DFT results

According to r²SCAN, the (001) surface of MgTi3Zn4 [Pmmm] (ending in MgZn over TiZn) has a work function of 3.93 eV.